| Compound | Space group | System | Functional | Remark | Electron affinity (EA) [eV] | measured |
|---|---|---|---|---|---|---|
| TlF3 | Pnma | (010) surface, 10.6 Å film | PBEsol | - | 7.8 | - |
| (110) BeCN<sub>2</sub> surface | No. 122 | 10.9 Å film | HSE06 | - | 1.6 | - |
| InAlPSb | R3m | (11-20) surface, 4.2 Å film | HSEsol+SOC | - | 3.6 | - |
| (110) Rb<sub>2</sub>CdZn<sub>2</sub>O<sub>4</sub> surface | No. 12 | 9.8 Å film | r2SCAN+D4 | - | 2.1 | - |
| Na3BrI2 | I4/mmm | (110) surface, 12.6 Å film | PBEsol | - | 2.3 | - |
| 15R-ZnS | R3m | (11-20) surface, 5.7 Å film | r2SCAN | - | 3.2 | ZnS (phase not stated): electron affinity 3.9 eV (300 K) |
| (11-20) Rb<sub>2</sub>NaIrCl<sub>6</sub> surface | No. 164 | 7.0 Å film | HSEsol | - | 2.6 | - |
| In<sub>3</sub>SeF<sub>7</sub> | - | isolated sheet | LDA | doubtful | 4.6 | - |
| (110) ordered LaAs<sub>0.5</sub>Sb<sub>0.5</sub> surface | No. 123 | 12.6 Å film | r2SCAN | - | 3.9 | - |
| (010) YScInN<sub>3</sub> surface | No. 59 | 9.4 Å film | HISS | - | 1.7 | - |
| (100) orthorhombic LiInS<sub>2</sub> surface | - | 3.4 Å film | optB88-vdW | - | 3.9 | - |
| SiSSe | No. 14 | isolated sheet, 3 layers | rVV10 | - | 3.6 | - |
| (100) ordered In<sub>0.5</sub>Ga<sub>0.5</sub>As surface | No. 115 | 18.7 Å film | r2SCAN | - | 4.2 | - |
| LaH2I | P-3m1 | sheet, 2 layers | rev-vdW-DF2 | - | 4.0 | - |
| (10-11) BaZn<sub>2</sub>Sb<sub>2</sub> surface | No. 164 | 10.5 Å film | PBEsol | - | 3.5 | - |
| (11-20) ordered Cd<sub>0.8</sub>Zn<sub>0.2</sub>Se<sub>0.4</sub>Te<sub>0.6</sub> surface | No. 160 | 8.8 Å film | AM05 | - | 3.9 | - |
| Al<sub>2</sub>Si<sub>2</sub>O<sub>7</sub> | - | (010) slab, about 12 Å thick (on the ordered crystal's own axes), with In for the outermost Al | r2SCAN | - | 3.1 | - |
| (010) Pb<sub>2</sub>CdSeTe<sub>2</sub> surface | No. 44 | 6.2 Å film | MS-PBEl | - | 3.7 | - |
| BiGaO3 | Pcca | (001) surface, 9.9 Å film | HISS | - | 2.2 | - |
| TiMn<sub>2</sub>S<sub>6</sub> | - | neutral S monovacancy (next to 2 Mn and 1 Ti) in a sheet, 27-atom cell | r2SCAN | doubtful | 5.4 | - |
| (010) HfGeO<sub>4</sub> surface | No. 65 | 9.9 Å film | r2SCAN | - | 5.8 | - |
| (001) CdAs<sub>2</sub> surface | No. 92 | 20.6 Å film | WC | - | 3.6 | - |
| (010) honeycomb Li<sub>2</sub>IrO<sub>3</sub> surface | - | 12.6 Å film | PBEsol | - | 5.1 | - |
| (110) ordered HgS<sub>0.5</sub>Se<sub>0.5</sub> surface | No. 122 | 6.4 Å film | TASK | - | 4.1 | - |